Calculated properties

At the r²SCAN+D3(BJ)-ATM level, K2ScSbTe3S [#6] (-1.2% uniaxial strain along [001]) shows an average high-frequency dielectric constant of 8.365 and a polarization-averaged long-wavelength refractive index of 2.892.
According to DFT-r2SCAN, SrPtGe3 [#107] (+2.4% uniaxial strain along [001]) has an atomic volume of 20.7 Å^3/atom.
According to SevenNet-0+D3(BJ) (machine-learned potential), Ga2S5 [#12] has a Voigt–Reuss–Hill shear modulus of 17.46 GPa, an aggregate Young's modulus Y (VRH) of 44.17 GPa, a highest phonon frequency at q = 0 for the cell used in the calculation of 368.3 1/cm and a ν_VRH of 0.265.
At the GAM level, IrSnTe [#14] (-1.5% biaxial strain in the (001) plane) (remark: doubtful: the gap is so narrow that the bands may be crossed or inverted) shows a calculated direct gap Eg,dir of 0.474 eV.
At the rVV10 level, VIr3 [#221] (at 9 GPa) shows a wavenumber of the lowest-lying optical phonon at the Brillouin zone centre (negative if imaginary) of 125.4 1/cm.
According to DFT-PBEsol, Al2Se2Te [#109] (at 2 GPa) has a wavenumber of the lowest-lying optical phonon at the Brillouin zone centre (negative if imaginary) of 49.85 1/cm, a mean phonon thermal conductivity κph at a temperature of 300 K of 2.322 W/(m K), a κL (⊥ c, 300 K) of 2.316 W/(m K), a lattice thermal conductivity in the c direction at room temperature of 2.334 W/(m K) and an isotropic average of the lattice thermal conductivity tensor at room temperature in the absence of isotopic disorder of 2.363 W/(m K).
According to DFT-r2SCAN, Sc2TiCo3 [#10] (remark: doubtful) has a magnetic moment per atom of 0.22 Bohr magnetons per atom.
At the MACE-MPA-0 (machine-learned potential) level, LuAs2O4Cl [#123] shows a formation energy of -1.89 eV per atom.
According to DFT-HSE06, AuAg4 [I4/m] (at 5 GPa) has an atomic volume of 16.9 Å^3/atom.
At the DFT-r2SCAN level, SrBi2Sc2O7 [#155] shows an atomic volume of 18.7 Å^3/atom.
At the DFT-HSE06 level, MnNiPdO6 [#149] (remark: doubtful: it includes the strain energy of another functional's geometry) shows an enthalpy of mixing ΔH_mix from the P-31m end members MnPd2O6 and MnNi2O6 of 6.423 meV/atom.
According to PET-MAD-S 1.6 (machine-learned potential), SrCaCl2 [#166] (remark: doubtful: it relaxed to a cell whose proportions differ from the given one's by over 8%) has a Voigt–Reuss–Hill shear modulus of 8.99 GPa, an aggregate Young's modulus Y (VRH) of 24.05 GPa, a single-crystal elastic constant C11 of 34.55 GPa, a single-crystal elastic constant C12 of 12.75 GPa, a single-crystal elastic constant C13 of 24.03 GPa and a single-crystal elastic constant C33 of 40.45 GPa.
At the LAK level, HfRu2As2 [#139] (on the lattice of HfRu2P2) shows an average DOS within approximately ±0.2 eV of the Fermi level of 0.310 states/eV per atom.
At the DFT-PBEsol level, AuP2 [#14] (remark: doubtful: the gap is so narrow that the bands may be inverted) shows a CBM effective mass of 0.16 mₑ.
According to DFT-PBEsol, KAuTe [#216] has a wavenumber of the lowest-lying optical phonon at the Brillouin zone centre (negative if imaginary) of 33.94 1/cm.
According to DFT-PBEsol, PbO2 [#12] (at 6 GPa) has a wavenumber of the lowest-lying optical phonon at the Brillouin zone centre (negative if imaginary) of 76.08 1/cm.
According to DFT-PBEsol, AuF [#141] has a single-crystal elastic constant C13 of 23.95 GPa, a single-crystal elastic constant C33 of 43.08 GPa, a single-crystal elastic constant C44 of 11.28 GPa, a ν_VRH of 0.359, a longitudinal sound speed in the polycrystalline material of 1.957 km/s and a shear sound speed (polycrystalline) of 0.919 km/s.
At the DFT-PBEsol level, LaYCu2O2Te2 [#99] (remark: without LO-TO splitting) shows a maximum zone-center phonon frequency (no LO-TO splitting) of 443 1/cm.
According to DFT-HSE06, In2GaAsSb2 [P-4m2] (at 8 GPa) has a calculated direct gap Eg,dir of 0.784 eV.
At the DFT-r2SCAN level, In2P2S2Te5Se [#1] shows a CBM effective mass of 0.68 mₑ.
At the DFT-HSE06 level, Ga5Al3As8 [#38] shows a ρ_calc of 4.654 g/cc, an average nearest-neighbor distance ⟨dNN⟩ of 2.460 Å, a cell length a of 4.019 Å, a lattice parameter b of 16.07 Å, a unit cell dimension c of 11.36 Å and an As–neighbour distance averaged over the 4 closest atoms of 2.461 Å.
At the DFT-PBEsol level, LiAgHgSiSe3Te [#1] shows an atomic volume of 25.5 Å^3/atom.
At the DFT-PBEsol level, TaNb3CN [Imm2] shows an atomic volume of 13.7 Å^3/atom.
According to DFT-r2SCAN, NaLiSe [#131] has an atomic volume of 22.3 Å^3/atom.
According to PET-OMAD-S (machine-learned potential), MgPbSe2 [#164] has a bulk modulus B of 54 GPa.
According to DFT-PBEsol, Sc2InAlN4 [R-3m] has a CBM effective mass of 0.52 mₑ.
At the DFT-r2SCAN level, SrCa2F6 [#162] (remark: without LO-TO splitting) shows a maximum zone-center phonon frequency (no LO-TO splitting) of 393 1/cm.
According to DFT-HSE06, BaZnH2O2At2 [#8] has an atomic volume of 24.4 Å^3/atom.
According to DFT-r2SCAN, CaMo2O4 [I41/amd] (remark: without LO-TO splitting) has a maximum zone-center phonon frequency (no LO-TO splitting) of 598 1/cm.
At the DFT-r2SCAN level, Sc5Co4Cu [#123] (remark: doubtful: the cells may be in different spin or electronic states, so their differences needn't come from the stated change; without LO-TO splitting) shows a maximum zone-center phonon frequency (no LO-TO splitting) of 323 1/cm.
According to DFT-PBEsol, Al4N2PAs [#8] has a formation energy of -0.59 eV per atom.
According to DFT-PBEsol, Ga3AlNAs3 [#38] (remark: without LO-TO splitting) has a maximum zone-center phonon frequency (no LO-TO splitting) of 478 1/cm.